Simulation summary

Task: estimate the WC result for CdZn3O4 in No. 38 (remark: without LO-TO splitting).
Answer: highest-frequency Γ mode without LO–TO splitting 593 1/cm